Relaxed structures from a DFT study of an O vacancy near the interface of SiO2 on the polar faces of Al0.25Ga0.75N

They can include metastable forms and reference structures, such as a clean host or a free molecule. Learned potentials proposed many of the starting structures, and made any amorphous part.

A periodic cell (Al20Ga59H6N75O73Si33), relaxed in r2SCAN:
266
Lattice="11.4786 0 0 -0.4415 11.4701 0 0.8757 -0.6175 24.9292" pbc="T T T"
N 8.531 7.133 0.501
N 2.334 8.796 0.457
N 4.66 11.02 0.597
N 9.439 4.113 0.697
N 3.33 5.674 0.735
N 0.196 6.403 0.718
N 5.458 7.889 0.698
N 6.277 4.851 0.758
N 1.916 0.373 0.875
N 10.41 1.089 0.94
N 7.262 1.861 0.878
N 1.07 3.352 0.86
N 10.791 9.522 0.856
N 7.822 10.281 0.852
N 4.17 2.654 0.964
Ga 10.329 7.671 1.245
Ga 4.13 9.257 1.228
Ga 3.781 0.806 1.32
Ga 8.067 5.363 1.266
Ga 1.956 6.99 1.28
Ga 7.257 8.472 1.318
Al 1.089 10.024 1.294
Ga 6.83 0.041 1.361
Ga 9.05 2.349 1.418
Ga 2.822 3.932 1.44
Ga 11.19 4.657 1.352
Al 5.056 6.131 1.389
Al 9.522 10.812 1.449
Al 0.63 1.614 1.469
Ga 5.947 3.127 1.512
N 10.313 7.683 3.225
N 4.145 9.187 3.232
N 1.14 9.945 3.212
N 6.814 0.049 3.312
N 3.765 0.815 3.295
N 0.665 1.606 3.333
N 11.208 4.651 3.298
N 8.073 5.41 3.255
N 5.045 6.179 3.291
N 2.011 6.975 3.268
N 7.198 8.445 3.268
N 9.483 10.756 3.322
N 9.013 2.366 3.362
N 5.948 3.167 3.424
N 2.846 3.958 3.374
Ga 1.988 0.29 3.889
Ga 10.364 1.085 3.943
Ga 9.43 4.171 3.938
Al 6.358 4.938 3.933
Al 3.301 5.71 3.921
Ga 0.202 6.444 3.887
Ga 8.554 7.184 3.905
Al 5.463 7.95 3.877
Al 2.421 8.723 3.894
Ga 10.821 9.463 3.876
Ga 7.7 10.235 3.929
Ga 4.612 10.982 3.929
Ga 7.249 1.834 3.98
Ga 4.16 2.614 3.957
Ga 1.069 3.397 3.96
N 1.978 0.303 5.836
N 6.365 4.937 5.83
N 3.272 5.72 5.824
N 5.455 7.99 5.791
N 2.445 8.702 5.822
N 10.816 9.476 5.824
N 10.359 1.075 5.878
N 7.231 1.801 5.916
N 4.154 2.612 5.898
N 1.034 3.408 5.891
N 9.482 4.178 5.885
N 0.226 6.415 5.862
N 8.564 7.21 5.86
N 7.663 10.272 5.887
N 4.639 10.971 5.897
Al 1.967 6.947 6.434
Al 6.806 0.05 6.497
Ga 3.74 0.804 6.491
Ga 0.657 1.586 6.486
Ga 9.021 2.361 6.47
Ga 5.938 3.15 6.501
Ga 2.821 3.923 6.468
Al 11.223 4.661 6.467
Ga 8.12 5.427 6.53
Ga 5.051 6.211 6.516
Ga 10.344 7.707 6.472
Ga 7.216 8.47 6.509
Al 4.182 9.219 6.465
Ga 1.097 9.995 6.469
Ga 9.472 10.743 6.462
N 1.971 6.925 8.337
N 6.803 0.07 8.394
N 3.714 0.85 8.447
N 0.692 1.541 8.43
N 9.019 2.348 8.39
N 2.853 3.883 8.405
N 11.226 4.633 8.352
N 10.32 7.735 8.421
N 4.22 9.195 8.38
N 1.11 10.058 8.436
N 9.482 10.731 8.399
N 5.907 3.191 8.457
N 8.078 5.408 8.484
N 5.102 6.21 8.513
N 7.176 8.445 8.476
Ga 2.422 8.723 8.934
Ga 10.352 1.066 8.988
Ga 7.25 1.872 9.038
Al 4.159 2.64 8.956
Ga 9.459 4.129 9.034
Ga 3.315 5.649 9.046
Ga 0.161 6.428 8.957
Ga 7.701 10.245 9.017
Ga 4.603 11.007 9.042
Al 2 0.333 9.063
Ga 1.074 3.355 9.051
Al 6.362 4.914 9.148
Ga 8.558 7.204 9.119
Ga 10.821 9.501 9.09
Al 5.464 7.972 9.166
N 4.129 2.691 10.793
N 10.344 1.083 10.893
N 9.476 4.066 10.945
N 0.196 6.453 10.882
N 2.404 8.65 10.872
N 7.737 10.254 10.935
N 2.034 0.354 11.014
N 7.298 1.879 10.99
N 1.036 3.272 10.997
N 3.245 5.685 11.034
N 4.575 10.987 11.033
N 6.359 4.895 11.11
N 8.579 7.207 11.061
N 10.871 9.542 11.091
Al 1.917 6.917 11.206
N 5.386 8.043 11.16
Ga 6.837 0.076 11.538
Ga 3.847 0.966 11.524
Ga 11.241 4.636 11.535
Al 0.593 1.503 11.577
Al 9.063 2.332 11.573
Ga 5.863 3.045 11.594
Ga 1.221 10.016 11.592
Ga 9.477 10.795 11.551
Ga 2.791 3.854 11.67
Ga 8.204 5.371 11.676
Ga 7.261 8.503 11.702
Al 3.986 9.3 11.674
Ga 5.018 6.178 11.814
Ga 10.374 7.704 11.758
O 5.113 1.935 13.046
O 2.717 9.72 13.123
O 11.757 0.916 13.195
H 2.84 3.743 13.188
O 6.989 -0.101 13.309
O 9.351 2.093 13.266
O 11.437 5.102 13.274
H 10.58 7.821 13.272
O 8.74 5.222 13.392
O 7.569 8.875 13.472
O 5.031 5.993 13.641
O 9.133 10.996 13.756
Si 10.34 1.042 13.976
Si 7.547 10.37 14.057
Si 10.131 5.199 14.202
O 3.314 7.659 14.618
Si 5.249 2.233 14.656
Si 3.049 9.243 14.693
O 6.428 3.374 14.775
O 4.442 10.004 14.922
Si 4.18 6.322 14.971
O 3.776 2.68 15.158
O 10.197 3.961 15.233
O 10.146 6.512 15.189
O 3.037 5.195 15.258
O 10.669 1.418 15.512
O 5.655 0.979 15.579
O 6.967 10.437 15.58
O 1.196 3.198 15.694
Si 2.731 3.71 15.834
O 1.937 9.508 15.837
O 7.798 5.552 15.901
Si 5.42 10.878 15.87
Si 11.11 2.914 16.024
Si 7.164 4.038 16.072
O 5.083 6.558 16.339
Si 8.994 6.63 16.299
O 8.683 8.228 16.53
O 10.967 9.62 16.66
O 8.173 2.971 16.75
O 5.96 4.239 17.144
Si 1.014 9.355 17.18
O 3.014 3.741 17.404
Si 9.518 9.355 17.363
O 4.928 10.525 17.361
O 10.664 3.027 17.59
O 8.659 10.707 17.642
Si 5.625 5.736 17.667
O 9.508 6.141 17.757
O 1.115 7.893 17.922
Si 9.107 2.93 18.088
O 1.484 10.494 18.255
O 6.956 6.248 18.495
O 4.422 5.607 18.73
Si 3.17 4.573 18.758
O 8.922 1.552 18.889
Si 8.465 5.745 18.934
O 9.922 8.871 18.862
Si 4.972 10.974 18.915
Si 8.515 0.001 18.973
O 1.863 5.5 18.985
O 4.527 0.854 19.118
O 8.612 4.131 19.076
O 6.941 -0.107 19.178
Si 1.419 7.026 19.288
Si 1.73 -0.409 19.778
O 3.44 3.399 19.824
O 4.491 9.689 19.801
O 2.143 1.143 19.977
O 2.64 7.777 20.03
Si 3.628 1.818 20.085
Si 9.998 9.802 20.2
O 11.234 10.832 20.196
O 8.937 6.463 20.298
O 11.611 6.846 20.279
O 8.7 10.743 20.282
Si 3.311 9.07 20.732
O 2.192 10.234 20.832
Si 10.223 7.085 21.068
O 10.089 8.678 21.338
O 4.388 1.851 21.507
O 5.829 -0.303 22.092
O 3.686 8.619 22.255
Si 5.292 1.115 22.601
O 10.142 6.414 22.574
O 6.191 8.593 23.169
O 5.385 4.132 23.251
O 11.521 4.234 23.296
O 1.592 7.273 23.251
O 6.493 1.889 23.377
O 10.24 1.872 23.392
O 8.82 4.06 23.392
O 2.791 4.661 23.356
O 7.439 6.209 23.408
O 1.59 0.839 23.505
O 4.722 6.561 23.549
Ga 6.06 10.331 23.535
Si 2.737 8.34 23.561
O 8.777 8.286 23.579
O 10.382 10.306 23.625
O 7.805 10.865 23.575
O 4.172 0.613 23.743
Ga 7.059 3.671 23.739
Ga 1.229 5.533 23.692
Si 8.996 6.699 23.689
O 2.043 9.823 23.681
Si 10.249 3.417 23.808
Si 6.19 7.192 23.849
Ga 11.324 0.549 23.889
Si 4.243 5.03 23.862
Si 2.759 -0.095 24.043
Si 8.908 9.814 24.008
H 8.102 1.215 24.781
H 1.975 2.725 24.764
H 11.612 8.998 24.764
H 5.134 2.08 24.879

A periodic cell (Al40Ga118H12N150O145Si66, charge +2), relaxed in HSE06:
531
Lattice="11.0371 11.4701 0 -11.9201 11.4701 0 0.8757 -0.6175 24.9292" pbc="T T T"
N 3.135 5.761 0.488
N 2.256 8.942 0.466
N -3.454 18.66 0.494
N 1.831 20.316 0.45
N -3.021 7.247 0.571
N 5.387 7.968 0.65
N -6.886 11.073 0.585
N 4.61 11.094 0.586
N -2.111 4.184 0.695
N 0.08 6.507 0.672
N -6.075 7.947 0.712
N -2.574 15.648 0.683
N -5.769 16.39 0.677
N 2.834 17.2 0.735
N -0.308 17.922 0.707
N 0.979 3.409 0.812
N -3.721 10.333 0.812
N 7.765 10.315 0.83
N -10.065 11.889 0.846
N 5.794 16.391 0.759
N -1.182 21.04 0.841
N -1.134 1.143 0.928
N -0.747 9.619 0.868
N 1.429 11.954 0.889
N -1.582 12.633 0.941
N -4.737 13.395 0.851
N 6.766 13.393 0.882
N -7.833 14.184 0.914
N 0.559 14.9 0.878
N 3.672 14.2 0.979
Ga 1.848 7.099 1.209
Ga -7.419 9.31 1.222
Ga 4.077 9.344 1.216
Ga -3.959 16.891 1.225
Ga -1.648 19.19 1.232
Ga 2.737 3.998 1.336
Ga -0.359 4.726 1.316
Ga -3.473 5.435 1.286
Al 4.926 6.2 1.278
Ga -1.234 7.787 1.297
Ga 7.199 8.516 1.304
Al -10.45 10.072 1.288
Al 1.013 10.15 1.333
Ga -5.156 11.575 1.336
Ga 6.349 11.57 1.345
Ga -8.209 12.332 1.304
Ga 3.297 12.356 1.337
Ga -0.817 16.188 1.345
Ga 1.45 18.507 1.27
Al 0.566 1.66 1.445
Ga -2.488 2.406 1.41
Ga -4.312 8.557 1.36
Al -2.036 10.893 1.445
Al 9.466 10.859 1.425
Ga -2.954 13.888 1.406
Al 4.554 17.656 1.394
Al 0.112 13.17 1.481
Ga -6.059 14.663 1.46
Ga 5.453 14.663 1.511
Ga 2.314 15.468 1.45
N 4.942 6.232 3.193
N 1.936 7.039 3.192
N -1.233 7.751 3.239
N 7.124 8.49 3.24
N -7.401 9.239 3.22
N 4.077 9.247 3.202
N 1.069 10.02 3.222
N -3.939 16.929 3.212
N -1.677 19.197 3.207
N 0.635 21.464 3.199
N 0.606 1.66 3.305
N 2.773 4.029 3.28
N -0.334 4.72 3.256
N -3.467 5.471 3.256
N -4.353 8.511 3.284
N -2.077 10.817 3.313
N 9.418 10.803 3.295
N -5.179 11.576 3.286
N 6.311 11.572 3.291
N -8.223 12.341 3.27
N 3.265 12.346 3.299
N 0.151 13.137 3.34
N -2.99 13.895 3.345
N 8.511 13.895 3.346
N -0.794 16.175 3.289
N 4.541 17.701 3.29
N 1.503 18.492 3.256
N -6.052 14.694 3.372
N 5.446 14.695 3.419
N 2.337 15.484 3.378
Al 5.386 7.992 3.83
Ga -1.168 20.976 3.848
Ga 1.007 3.46 3.909
Ga -2.107 4.227 3.92
Al 3.219 5.766 3.867
Ga 0.14 6.5 3.864
Ga -3.001 7.241 3.908
Al -6.09 8 3.88
Al 2.355 8.777 3.861
Ga -0.733 9.537 3.875
Ga -3.859 10.302 3.927
Ga 7.632 10.28 3.894
Ga -6.935 11.035 3.909
Ga 4.555 11.037 3.912
Ga -9.995 11.809 3.866
Ga 1.485 11.834 3.891
Ga -1.638 12.621 3.925
Ga 9.857 12.605 3.905
Ga -7.836 14.15 3.909
Ga -2.575 15.698 3.918
Al -5.652 16.461 3.883
Al 5.854 16.46 3.935
Al 2.794 17.233 3.92
Ga -0.305 17.961 3.873
Ga -3.442 18.694 3.873
Al 1.914 20.235 3.88
Ga -4.755 13.365 3.955
Ga 6.746 13.358 3.962
Ga 3.66 14.15 3.956
Ga 0.555 14.935 3.954
N 5.386 8.018 5.743
N 0.978 3.459 5.842
N 3.203 5.759 5.772
N 0.166 6.459 5.829
N -2.986 7.251 5.847
N -6.09 8.027 5.785
N 2.376 8.739 5.785
N -0.738 9.524 5.812
N 7.593 10.307 5.843
N -10.005 11.813 5.813
N 1.472 11.822 5.833
N 9.85 12.59 5.835
N -5.634 16.447 5.784
N 5.862 16.448 5.825
N 2.771 17.231 5.82
N -0.277 17.923 5.843
N -3.429 18.708 5.821
N 1.938 20.208 5.806
N -1.176 20.979 5.794
N -2.056 4.225 5.86
N -3.894 10.32 5.874
N -6.91 11.013 5.875
N 4.573 11.011 5.872
N -1.64 12.599 5.854
N -4.769 13.321 5.891
N 6.726 13.317 5.893
N -7.837 14.13 5.853
N 3.652 14.131 5.892
N 0.531 14.93 5.882
N -2.514 15.693 5.865
Ga 0.587 1.636 6.427
Ga 2.761 3.964 6.442
Al -0.315 4.702 6.436
Al 1.907 6.981 6.402
Ga -1.204 7.741 6.436
Al 4.121 9.25 6.417
Al -7.362 9.255 6.444
Ga 1.03 10.031 6.427
Ga -2.088 10.8 6.429
Ga 9.398 10.787 6.405
Ga 0.135 13.112 6.449
Ga 8.517 13.876 6.438
Al 1.463 18.45 6.423
Ga -1.649 19.201 6.431
Ga 0.586 21.496 6.426
Ga -3.422 5.465 6.518
Ga 4.981 6.243 6.481
Ga -4.332 8.512 6.495
Ga 7.151 8.503 6.462
Al -5.19 11.571 6.481
Al 6.306 11.561 6.458
Ga -8.241 12.324 6.458
Ga 3.243 12.324 6.467
Ga -2.981 13.88 6.452
Ga -6.059 14.667 6.482
Ga 5.436 14.663 6.496
Ga 2.319 15.438 6.468
Al -0.77 16.174 6.451
Ga -3.882 16.933 6.506
Ga 4.546 17.717 6.515
N -0.31 4.665 8.319
N 1.917 6.949 8.305
N 4.162 9.214 8.33
N 9.398 10.771 8.334
N 6.303 11.575 8.346
N -0.764 16.136 8.336
N 1.475 18.42 8.329
N 0.618 1.588 8.366
N 2.805 3.911 8.383
N -1.232 7.745 8.374
N 7.122 8.469 8.422
N -7.319 9.215 8.359
N 1.033 10.074 8.4
N -2.086 10.778 8.356
N -5.194 11.582 8.377
N -8.264 12.352 8.424
N 3.215 12.356 8.429
N 0.166 13.059 8.386
N -2.982 13.856 8.372
N 8.515 13.858 8.353
N -6.082 14.694 8.445
N 2.359 15.389 8.409
N -1.676 19.208 8.373
N 0.588 21.544 8.399
N -3.461 5.431 8.467
N 5.041 6.226 8.477
N -4.361 8.472 8.454
N 5.41 14.692 8.452
N -3.921 16.896 8.462
N 4.604 17.698 8.506
Ga 0.103 6.457 8.919
Ga 2.372 8.742 8.876
Al -10.004 11.84 8.945
Al 1.472 11.845 8.944
Ga 9.84 12.569 8.928
Ga -0.338 17.928 8.94
Ga 1.925 20.215 8.901
Ga 1.021 3.391 9.006
Ga -2.077 4.159 9.011
Ga 3.264 5.676 9.032
Ga -0.777 9.517 8.99
Ga -3.859 10.28 8.984
Ga 7.627 10.273 8.968
Ga -6.937 11.014 9.016
Ga 4.561 11.021 8.974
Ga -1.648 12.577 8.951
Ga -4.745 13.38 9.044
Ga 6.755 13.369 9.014
Al -7.815 14.142 8.961
Al 3.669 14.151 8.957
Ga 0.572 14.866 9.021
Ga -2.532 15.632 9.019
Ga -1.219 20.983 8.985
Ga -2.988 7.219 9.099
Al -6.065 7.985 9.149
Al 5.421 7.986 9.108
Ga 2.823 17.154 9.065
Ga -3.434 18.685 9.088
Al -5.624 16.406 9.162
Al 5.87 16.409 9.158
N 0.146 6.482 10.839
N 2.337 8.695 10.836
N 9.845 12.571 10.827
N -7.835 14.144 10.821
N 3.652 14.156 10.818
N 1 3.299 10.947
N -2.042 4.09 10.924
N -3.824 10.282 10.896
N 7.659 10.277 10.881
N -9.991 11.83 10.885
N 1.488 11.834 10.885
N -1.643 12.579 10.855
N -2.498 15.561 10.932
N -0.292 17.948 10.863
N 1.885 20.172 10.855
N 3.194 5.714 11.024
N -2.952 7.209 11.041
N -0.749 9.545 10.978
N -6.976 10.968 11.022
N 4.53 10.993 10.96
N -4.687 13.372 10.997
N 6.824 13.358 10.953
N 0.552 14.771 10.96
N -3.403 18.674 11.029
N -1.197 21.007 10.97
N -6.119 8.028 11.116
N 5.365 8.045 11.066
N -5.626 16.377 11.149
N 5.885 16.375 11.124
N 2.761 17.191 11.067
Al 1.861 6.945 11.178
Ga 1.048 10.029 11.244
Al 1.421 18.424 11.228
Ga -8.199 12.382 11.341
Ga 3.292 12.384 11.289
Ga 0.592 21.499 11.26
Al 0.529 1.537 11.48
Ga -0.276 4.658 11.494
Ga -2.091 10.829 11.5
Ga 9.39 10.826 11.492
Ga -5.161 11.566 11.525
Ga 6.335 11.574 11.521
Al 0.088 13.011 11.496
Al 8.585 13.818 11.531
Ga -0.728 16.128 11.513
Ga 7.218 8.523 11.648
Al 4.002 9.277 11.605
Al -2.91 13.828 11.56
Ga 5.408 14.525 11.624
Ga 2.738 3.869 11.674
Ga -3.301 5.38 11.706
Ga -1.17 7.713 11.714
Ga -4.264 8.519 11.656
Al -7.508 9.234 11.704
Ga -6.117 14.518 11.693
Ga 2.298 15.339 11.678
Ga -3.76 16.854 11.705
Ga -1.622 19.182 11.718
Ga 4.967 6.228 11.809
Ga 4.56 17.663 11.854
O 0.291 0.932 13.088
O -0.138 12.411 13.116
O 4.898 13.546 13.132
H 2.813 3.754 13.198
O -0.004 5.113 13.224
H -0.905 7.86 13.225
O 3.166 9.44 13.152
O -6.771 13.589 13.221
O -2.534 13.615 13.246
O 8.924 13.582 13.219
H 2.35 15.184 13.198
H -1.385 19.323 13.23
O -8.355 9.177 13.254
O 6.513 11.319 13.282
O -4.951 11.389 13.289
O -0.468 16.551 13.253
O -2.676 5.241 13.409
O -3.884 8.916 13.405
O 7.587 8.879 13.411
O -3.137 16.704 13.405
O 4.931 6.352 13.646
O -2.33 11.044 13.645
O 9.143 11.016 13.605
O 4.694 17.572 13.69
Si -1.541 12.547 13.907
Si 9.928 12.52 13.884
Si -3.909 10.406 13.986
Si 7.581 10.371 13.989
Si -1.275 5.164 14.198
Si -1.747 16.644 14.214
Si 3.316 9.262 14.732
Si 4.949 13.72 14.737
Si -6.56 13.758 14.828
Si -8.182 9.098 14.871
O -5.336 14.85 14.912
O 6.05 14.901 15.014
Si 4.243 6.387 15.101
O -7.046 10.195 15.13
O -1.135 3.913 15.214
O 3.143 5.199 15.217
O -1.212 6.446 15.229
O 3.332 7.748 15.23
O 4.608 10.054 15.155
O 3.415 14.038 15.176
O 2.787 16.597 15.215
Si 4.014 17.681 15.154
O -1.691 17.937 15.223
O -7.709 7.647 15.316
O -1.622 15.4 15.258
O -0.72 1.367 15.415
O -1.124 12.859 15.447
O 1.963 9.927 15.497
O -4.367 10.466 15.535
O -7.954 14.24 15.528
O 1.34 3.121 15.638
O 7.17 10.485 15.557
O -6.096 12.492 15.732
O 5.392 12.475 15.678
O -9.525 9.345 15.763
O 0.877 14.649 15.765
Si 2.431 15.142 15.824
Si 2.785 3.795 15.941
Si -0.224 2.831 15.963
Si -5.886 10.91 15.97
Si 5.661 10.923 15.998
Si -0.701 14.349 16.028
O -3.954 16.903 16.033
O -3.461 5.392 16.1
Si -4.587 15.401 16.226
Si 6.925 15.357 16.287
O 5.278 6.423 16.389
Si -2.303 6.511 16.398
O -0.54 9.801 16.427
Si -2.781 18.002 16.396
O -6.064 6.137 16.507
O -2.643 8.12 16.577
O 8.765 8.102 16.661
Si 0.965 10.16 16.664
O -0.893 20.981 16.695
O 7.983 14.241 16.78
O -3.603 14.293 16.881
Si 0.655 20.696 17.136
Si -1.867 9.297 17.343
O -5.774 15.606 17.312
O 2.836 15.231 17.36
O 2.679 4.194 17.507
Si 9.614 9.241 17.454
O -6.079 10.362 17.473
O 5.308 10.512 17.518
O 5.905 15.454 17.546
O -0.585 2.86 17.554
O -1.117 14.34 17.609
Si 5.819 5.656 17.739
O -2.745 10.575 17.745
O 8.711 10.553 17.78
O -2.221 17.492 17.83
O -1.724 6.109 17.857
Si 5.473 16.96 17.934
O 1.484 10.736 18.024
O 0.759 19.267 17.952
Si -2.112 2.746 18.109
O -9.856 10.392 18.149
Si -2.645 14.243 18.195
O -4.775 17.62 18.582
O -1.134 8.803 18.702
O 4.585 5.562 18.779
O -4.231 6.075 18.759
Si 2.888 15.947 18.777
Si 3.502 4.364 18.863
O 4.218 16.874 18.947
O -1.833 20.247 18.937
Si -2.682 5.575 19.048
Si -6.185 10.647 19.05
O -2.787 12.853 19.026
O 8.709 12.879 18.962
O 1.6 16.896 18.957
Si -3.266 17.097 19.004
O -2.53 3.972 19.095
Si 5.224 10.838 19.097
Si 8.262 11.35 19.135
O -7.741 14.419 19.146
Si -3.194 11.295 19.153
O -7.173 11.886 19.225
O 4.266 12.147 19.245
O -3.101 15.478 19.163
Si 1.089 18.389 19.297
O -4.731 11.145 19.499
O 6.708 11.259 19.497
Si 1.459 10.891 19.71
Si -9.98 10.987 19.653
O 2.939 14.657 19.733
O -9.574 12.555 19.763
O -6.702 9.338 19.87
O 4.7 9.489 19.914
Si -8.025 13.048 19.904
O 2.527 4.742 20.102
Si -1.143 9.563 20.146
Si 3.363 13.172 20.137
O 2.283 19.142 20.075
O -0.056 10.747 20.156
O 11.478 10.748 20.171
O 1.975 12.307 20.218
O 2.214 9.616 20.298
Si 10.252 9.716 20.254
O -2.497 10.402 20.334
O -0.171 18.131 20.314
O -2.01 6.162 20.42
O 8.966 10.659 20.417
O -2.827 17.852 20.357
O 3.135 7.226 20.643
Si -8.021 8.941 20.738
O -9.018 10.207 20.687
Si 3.521 8.815 20.815
Si 2.308 5.93 21.132
Si -1.532 18.471 21.111
O 0.678 6.152 21.203
O -0.801 8.385 21.183
Si -0.828 6.783 21.308
O -7.548 13.346 21.416
O -1.535 20.065 21.385
O 4.14 13.474 21.502
O -6.146 11.21 22.114
O 5.359 11.256 22.142
O -7.785 8.591 22.31
O 3.679 8.898 22.432
Si -6.696 12.635 22.57
O -1.725 17.875 22.644
O 2.736 5.315 22.696
Si 4.89 12.686 22.662
O -1.173 6.427 22.893
O 5.236 4.241 23.077
O 6.267 8.691 23.103
O -5.257 8.637 23.195
O 1.514 7.504 23.328
O -5.542 13.473 23.343
O 4.922 15.628 23.281
O -0.433 15.701 23.315
O 2.326 16.195 23.348
O 1.1 18.781 23.266
O -1.291 1.923 23.393
O -2.659 4.131 23.371
O 0.119 4.18 23.373
O -4.016 6.295 23.443
O 4.753 6.73 23.439
O -2.626 8.374 23.447
O -1.783 13.394 23.39
O -3.181 15.584 23.373
O -4.49 17.751 23.383
O 1.527 0.894 23.504
O 8.799 8.333 23.523
Ga -5.471 10.37 23.544
O 6.087 13.417 23.464
Si 4.164 5.25 23.62
O -9.467 9.879 23.625
O 10.351 10.348 23.631
O -1.143 10.403 23.597
Ga 6.047 10.399 23.551
O -3.73 10.927 23.559
O 7.79 10.932 23.59
O 1.085 12.499 23.567
O 4.296 18.053 23.551
Si 2.236 19.851 23.567
Ga 0.844 5.814 23.671
Si 2.641 8.582 23.651
O 1.91 10.035 23.66
O -7.831 12.17 23.7
O 3.672 12.239 23.725
Ga -4.979 15.245 23.659
Ga 0.741 17.029 23.683
Si -2.924 18.22 23.677
Si -1.26 3.456 23.818
Si -2.499 6.818 23.787
Si 6.22 7.308 23.806
Si -1.753 14.941 23.794
Ga 6.615 15.215 23.755
Ga -0.215 0.593 23.876
Si -5.305 7.24 23.869
Ga -0.656 12.114 23.889
Si 3.777 16.541 23.865
Si -2.611 9.89 23.971
Si 8.876 9.854 23.991
Si -9.22 11.423 24.016
Si 2.259 11.559 24.071
H 1.822 2.715 24.721
H 0.074 9.098 24.778
H -3.875 12.75 24.756
H 7.591 12.754 24.788
H -6.848 13.573 24.832
H 1.456 14.254 24.784
H -0.359 20.518 24.75
H 4.627 13.634 24.898
